Calculated properties

Formula  Space group  System  Functional  Remark  Result
elemental ruthenium  P6₃/mmc  random distribution of Pd on the Ru sublattice, 3.1 defects per 100 lattice sites, static lattice, directionally averaged  r2SCAN + Kubo-Greenwood on PBEsol geometries  -  residual (zero-temperature) resistivity 6.0 μΩ cm; ratio of residual resistivity ρ0 to defect content 1.9 μΩ cm per % of sites
indium zinc oxide (amorphous, 1 In per 2 Zn)  -  O atom (neighbours Zn at 1.88 Å (which has 3 O), In at 2.16 Å (5 O), In at 2.23 Å (6 O), In at 2.51 Å (6 O); 2.62 Å from the defect) at an O vacancy (charge +2; the missing O was bonded to 2 In and 2 Zn; nearest metals In at 2.2 Å, Zn at 2.3 Å, Zn at 2.4 Å, In at 2.6 Å and Zn at 3.4 Å), broadening of 1 eV, energy axis shifted so the ZnO peak matches experiment  r2SCAN with half a core hole  not checked against measurements; a learned potential made the glass; includes a lasting rearrangement of the glass  σ_peak (O K-edge absorption, 1st of 4 peaks) 0.96 Mb; oxygen K-edge photoabsorption cross section at peak 2 of 4 0.84 Mb; O K-edge XAS peak height (absolute cross section, 3rd of 4 peaks) 0.81 Mb; cross section at the 4th of 4 maxima in the O K-edge XANES 0.54 Mb
reaction Hf(HN(CH3)2)(N(CH3)2)(NH2)* → Hf(N(CH3)2)(NH2)* + HN(CH3)2* on Hf/N-terminated HfN(100)  -  -  rev-vdW-DF2  the barrier may be too low, as DFT didn't follow the whole path  Hf–N distance in the transition state, breaking bond 3.36 angstrom; imaginary frequency of the transition state (magnitude, rigid slab) 45 cm⁻¹; net Bader charge of the adsorbate at the transition state -0.30 e; zero-point energy correction to the forward activation energy -0.06 eV
CoCl₂(101̄4) slab with one more CoCl₂ unit  -  reaction Co(OCH3)2* → Co(OCH3)2(g) at the added Co atom (originally bonded to 4 Cl), lateral cell area of 1.49 nm²  HSE06-D3(BJ)//r2SCAN+rVV10  not checked against measurements  desorption energy (E_des) of the etch product 2.20 eV
reaction Ir(hfac)(CO)2* → Ir(CO)2* + hfac* on Ir(211) precovered with 7.7 O per nm²  -  1.82 nm² cell, hfac: hexafluoroacetylacetonate  RPBE//rev-vdW-DF2  it binds differently on the clean surface  change in transition-state energy from the clean surface, with both energies relative to the gas 3.73 eV
In-Ga-Zn oxide (amorphous, 2:1:2 metal atomic ratio)  -  O atom (bonded to 1 In, 1 Ga and 2 Zn at 1.91 to 2.24 Å), defect-free, melt-quenched sample 7  r2SCAN with semicore states  such values missed their lab check; a learned potential made the glass  C_Q (e²qQ/h) of ¹⁷O 2.23 MHz
antiferrodistortive strontium titanium trioxide  -  mercury-on-titanium substitution (Hg(Ti)), overall spin moment 1 μB when the defect charge is -1, 0 μB when it is -2  DD-r2SCAN  one charge is never the lowest (negative U); depends on the cell's size; may include a distortion of the host itself; such values missed their lab check  structural relaxation energy of the q = -1 state from the atomic positions of the q = -2 state 0.97 eV; Huang–Rhys factor in charge state -1, starting from the geometry of charge state -2 34; effective phonon energy ħΩ in charge state -1, along the -1/-2 configuration coordinate 21 meV; structural relaxation energy of the q = -2 state from the atomic positions of the q = -1 state 1.10 eV; Huang–Rhys factor in charge state -2, starting from the geometry of charge state -1 38; effective phonon energy ħΩ in charge state -2, along the -1/-2 configuration coordinate 23 meV
platinum  Fm3̄m  Os substituting for Pt at the unstable stacking fault for 1/6[112̄] slip on (111)  r2SCAN  -  net atomic charge of Os from Bader analysis, site nearest the fault plane 0.52 e; nearest-neighbour distance of Os at the site closest to the fault plane 2.736 angstrom; Q_Bader(Os), far from the fault 0.53 e; dNN(Os) far from the fault 2.742 angstrom; relaxation volume at a bulk-like site far from the fault plane -1.4 Å^3
OH/H₂O-terminated AlN(0001) (3:1, one ligand on every top Al) after HF adsorption at 6.0 nm⁻²  -  lateral cell area of 1.00 nm²  r2SCAN+rVV10  a rebuilt layer, which a real surface needn't reach; the polar slab has an unscreened field; the starting surface has a lower form  average Bader charge before modification on lifted surface Al bonded to 2 added F 2.52 e; average Bader atomic charge after the modification, for lifted surface Al bonded to 2 of the added F 2.62 e
O interstitial near the amorphous Al₂O₃/amorphous InGaZnO₄ interface  -  0.5 Å into the amorphous InGaZnO4 from interface 2, bonded to 1 O + 1 Zn at charge +2, bonded to 1 Al + 2 In + 1 Zn at charge -2, Fermi level at the VBM of amorphous InGaZnO4, against O2 molecules  HSE06  one site in one model; not converged with the cell's size; its depth differs with its charge; not checked against measurements  E_f (q = -1) 2.94 eV
zinc blende gallium monoarsenide  -  boron–zinc defect pair (B(Ga)–Zn(Ga)), charge -1, atom: B with 4 As at 2.15 to 2.18 Å, part of the defect  r2SCAN  -  QTAIM atomic charge of B in the ground state 0.24 e
Si(100)-(2×1), with one H on each dimer atom  -  those unreacted Si-H bonds that were held in place (7 per cell) around the step Si-H* + SiPh(OMe)3 → Si-SiPh(OMe)2* + MeOH, 1.2 nm² cell  finite-field PBEsol  not checked against measurements; each bond is taken as a local mode  total infrared stretching intensity before the reaction step, polarised perpendicular to the surface 95 km/mol
sinoite (disilicon dinitride oxide)  -  nitrogen–nitrogen defect pair (N(O)–N(O)), charge +1, spin 1/2, about Cs symmetry, nucleus: Si with 1 O at 1.62 Å and 3 N at 1.72 to 1.75 Å, 5.59 Å from the atom with the most spin, mean of 2 alike  DD-PBE0 on HSE06 geometries  the isotropic part lacks core polarization  isotropic hyperfine interaction with the ²⁹Si nucleus -1.50 MHz; ²⁹Si anisotropic hyperfine parameter b (with A∥ = a + 2b) -0.20 MHz
rutile germanium(IV) oxide  P4₂/mnm  antimony–vacancy defect pair (Sb(Ge)–V(Ge)), charge -2, spin 1/2, about C1 symmetry, nucleus: Ge with 6 O at 1.74 to 1.96 Å, 1.91 Å from the atom with the most spin  r2SCAN on HSE06 geometries  -  e²qQ/h of ⁷³Ge 33.7 MHz; Voronoi atomic spin population ρ -0.008 electrons
amorphous Ga2O3  -  O atom (bonded to 3 Ga; 3.54 Å from the defect) at interstitial H (charge -1; as a hydroxyl; nearest metals Ga at 2.4 Å, Ga at 2.6 Å, Ga at 3.0 Å, Ga at 3.4 Å and Ga at 3.4 Å)  HSE06 on r2SCAN geometries  such values missed their lab check; a learned potential made the glass; metals trap two of the electrons; includes a lasting rearrangement of the glass  C_Q (e²qQ/h) of ¹⁷O 5.92 MHz
Cs single atom on a free-standing 1H-MoSe₂ monolayer with a single O-for-Se substitution in the top Se layer  -  adsorbed from below  r2SCAN+rVV10  the spin state depends on the k-mesh  Hirshfeld magnetic moment of Cs 0.00 μB; total magnetic moment 1 μB
cubic scandium sesquioxide  Ia3̄  magnesium–vacancy defect pair (Mg(Sc)–V(O)), charge +1, on the Sc site with 6 O at 2.08 to 2.16 Å, atom: O with 3 Sc at 2.06 to 2.14 Å and 1 Mg at 2.11 Å, 2.1 Å from the defect  PBEsol ΔSCF on r2SCAN geometries  such values missed their lab check  ΔBE(O 1s) vs. defect-free bulk 0.16 eV
C on O's site with added H near the interface of amorphous Al2O3 on amorphous InGaZn4O7  -  1.9 Å into the amorphous InGaZn4O7 from interface 1  HSE06  one site in one model; one charge is only metastable; the passivant doesn't stay bonded at the defect; includes a wider rearrangement of the stack; an unsure charge correction; this method missed its lab check  Et − Ev (+5/+4), a-InGaZn₄O₇ 3.75 eV
bare, unpassivated (0001) surface of the α polymorph of Al₂O₃  -  Co atom (bonded to 5 C and Co, and to Al of the surface) of intact adsorbed dicobalt hexacarbonyl tert-butylacetylene, at a coverage of 0.73/nm²  r2SCAN on r2SCAN+rVV10 geometries  a bond of the surface opens  atoms-in-molecules (AIM) charge on Co in the ground state 0.55 e
elementary reaction cyclo[CH(SiI)CHCHCHCH]_ads → cyclo[CH(Si)CHCHCHCH]_ads + I_ads over Ni/Si-terminated NiSi(010) (axis setting b < a < c)  -  -  harmonic transition-state theory on r2SCAN+rVV10//rev-vdW-DF2  the same calculation in rev-vdW-DF2 missed its lab check on barriers; the saddle has no imaginary mode on a rigid slab  log10(kf/s⁻¹) at 200 °C 8.6; log10(kf/s⁻¹) at 300 °C 9.3; log10(kf/s⁻¹) at 400 °C 9.8; log10(k_rev/s⁻¹) at 300 °C, per site at unit coverages 7.9
3C-carborundum  -  scandium-on-silicon substitution (Sc(Si)), overall spin moment 0 μB when the defect charge is +1, 1 μB when it is 0  r2SCAN  the spin is unsure; may be a broken-symmetry spin state; one charge would lose its carrier to a band; from an extrapolated curve; such values missed their lab check  structural relaxation energy of the q = +1 state from the atomic positions of the q = 0 state 0.18 eV; Huang–Rhys factor in charge state +1, starting from the geometry of charge state 0 3.6
reaction [Co(NO₃)(H₂O)₅]²⁺ ⇌ [Co(NO₃)(OH)(H₂O)₄]⁺ + H⁺ in aqueous solution  -  ligand, in any protonation state: nitrate  r2SCAN-D4/SMD//B3LYP-D4 with no outer waters and a literature proton hydration energy  the same calculation in ωB97M-V/SMD missed its lab check; the method's mean absolute error on like measurements is 4.0 log units; a closed shell was kept, though an open one is lower  negative base-10 logarithm of the acid dissociation constant at 25 °C -2.5
amorphous Zr2Al2O7  -  reaction Zr-O + H2 → Zr-H + H-O of one molecule with one Zr-O bond, at one 2.12 Å bond picked for a low transition state, with the attacked Zr bonded to 6 O, and the leaving O to 2 Al and 1 Zr at angles of 108° and 130° to the bond  r2SCAN on r2SCAN+rVV10 geometries  barely checked against measurements; a learned potential made the glass; probably about 0.2 eV too low, to judge by coupled cluster on molecules; the search is unsure in glasses with a metal; the attacked bond doesn't fully break  energy of the activated complex relative to the free gas and the bare glass 1.30 eV; activation energy relative to the molecule's lowest-energy state next to the bond 0.81 eV
monolayer h-BN  -  etch step F2(g) → F (near the surface, with no covalent bond to it) + F (on 1 B) (F2 breaking its F-F bond), periodic slab with a lateral area of 1.35 nm²  HSE06-D3(BJ)//r2SCAN+rVV10  not checked against measurements  lowest-energy-product ΔE for the same dissociation, from separated reactants, bonding may differ from the equation -1.00 eV
gaseous CoF2(NH2)  -  name: amidodifluorocobalt  G0W0@ωB97X-D3(BJ)//ωB97X-D3(BJ)  not checked against measurements  EB of occupied level 13 (numbered from the HOMO, degenerate levels grouped) 14.9 eV; EB of occupied level 14 (numbered from the HOMO, degenerate levels grouped) 15.2 eV; EB of occupied level 15 (numbered from the HOMO, degenerate levels grouped) 15.5 eV; EB of occupied level 16 (numbered from the HOMO, degenerate levels grouped) 15.7 eV; EB of occupied level 17 (numbered from the HOMO, degenerate levels grouped) 16.5 eV; EB of occupied level 18 (numbered from the HOMO, degenerate levels grouped) 16.7 eV
bare Mo(110)  -  C atom (bonded to 3 F, and to Mo of the surface) of intact adsorbed CF3, coverage 0.89 per nm²  RPBE ΔSCF on r2SCAN+rVV10 geometries  its lab check passed, but had no case like this  C 1s binding energy (referenced to the Fermi level, calibrated to one measured line) 289.54 eV
first-formed intermediate en route to Si-N bond rupture when HF attacks SiF₃-N(SiH₃)₂ (a cluster representing silicon nitride) in water  -  6 further explicit waters, etchant at 1 mol/L, associative path; at this point: adduct  ωB97M-V/SMD//B3LYP-D4  -  Wiberg index of the scissile Si–N bond to the leaving group 0.76; IAO charge on the central Si atom 1.98 e; IAO charge on the leaving N -1.33 e
interstitial H near the interface of SiO2 on GaN(1-100)  -  5.3 Å into the GaN from interface 1, bonded to 1 N at charge +1, bonded to 3 Ga at charge -1  HSE06  one site in one model; one charge is only metastable; its depth differs with its charge; this method missed its lab check; includes rebonding  vertical charge transition level above the GaN VBM (charge 0 → +1) -0.02 eV; relaxation energy after the vertical transition from charge 0 to +1 3.65 eV; configuration-coordinate difference ΔQ between the +1 and 0 charge states 7.0 amu^½ Å
SiH₃Cl* → SiH₃* + Cl* on Ru/Si-terminated CsCl-type RuSi(110) with 7.2 Cl/nm² preadsorbed  -  simulation cell of 0.97 nm² in the surface plane  optB88-vdW//rev-vdW-DF2  the same calculation in rev-vdW-DF2 missed its lab check on clean surfaces' barriers; the layer rearranges into a higher form than its reference, and a lower one may exist; the saddle has no imaginary mode on a rigid slab; the surface itself rearranges  activation energy from the adsorbed reactant 0.87 eV
indium gallium oxide (amorphous, 1 In per 5 Ga)  -  Ga atom (bonded to 4 O; 3.25 Å from the defect) at interstitial H (charge -1; as H on metal; nearest metals Ga at 1.5 Å, Ga at 3.0 Å, Ga at 3.0 Å, Ga at 3.2 Å and Ga at 3.3 Å)  r2SCAN  not checked against measurements; a learned potential made the glass; usually not the lowest form at this charge; without the cell's charged background, about 0.2 eV higher per unit of positive charge; with the core hole its sign may differ  Ga 1s XPS binding energy shift (initial-state approximation) referenced to the mean of all Ga sites in the defect-free film 0.46 eV; initial-state ΔBE(Ga 1s) vs. the same atom without the defect 0.08 eV
the aqueous cleavage of the Si-N bond of Si(SiH3)2(NH2)-NHSiH3 (a cluster model of silicon-rich nitride) by water  -  3 further explicit waters, in pure water, associative path  r2SCAN-D4/SMD//B3LYP-D4  this method missed its lab check; ωB97M-V's Si-N barriers are far below those from measured etch rates  Gibbs free energy of activation ΔG‡ at 25 °C for the greatest climb from the reactants or any previously reached minimum 64.0 kJ mol⁻¹; per-bond log10 TST rate (rate in s⁻¹) in water alone at T = 25 °C 1.6
polar orthorhombic (Pca21) HfO2 with La on 6.25% of the cation sites, compensating vacancies on 1.56% of the O sites and uncompensated vacancies on 1.56% of the O sites  -  stress-free, one quasi-random Hf30La2O62 cell, uniform polarization reversal through the tetragonal structure  HSE06 on r2SCAN+rVV10 geometries  not checked against measurements; the tetragonal structure is distorted  ferroelectric switching barrier 67.1 meV per formula unit